Computed values

Calculations on the (100) facet of FeScSi [P4/nmm] (7.8 Å film) with HSE06 yield a total magnetic moment per atom of 0.4 μB per atom.
With r2SCAN+SOC, we obtain for the (112̄0) facet of AgCrTe₂ [R3̄m] (3.9 Å film) a total magnetic moment per atom of 0.8 μB per atom.
With BEEF-vdW, we obtain for the (112̄0) facet of Ba₂NiRh [R3m] (8.5 Å film) a total magnetic moment per atom of 0.2 μB per atom.
Calculations on the (112̄0) facet of AuNiPd₂ [R3̄m] (9.6 Å film) with r2SCAN yield a total magnetic moment per atom of 0.4 μB per atom.